HSE06 hybrid DFT run on Hg6Zn3TeS5Se3 (Cm), far pair (remark: doubtful: the reference from which the result counts may be unsound) finished: pair binding energy (negative = bound) = -0.161 eV
rev-vdW-DF2 run on Sn2Hf2S7Se (P3m1), In-for-Sn substitution (In_Sn) (next to 6 S), 1 in 6 (remark: doubtful: the moment doesn't fit the electron count, so bands are partly filled on this k-mesh) finished: cell spin magnetic moment = 0.766 μ_B, maximum atom-resolved spin moment = 0.077 μ_B
DFT (PBEsol) run on TaCsAsPO8 (Cm) (remark: doubtful: two programs disagree under PBEsol) finished: harmonic average of the effective mass of holes over crystal directions = 4.069 mₑ
HSE06 hybrid DFT run on ZnPd5Hf (P4/mmm) finished: DOS within ~0.4 eV of EF = 0.295 states/eV per atom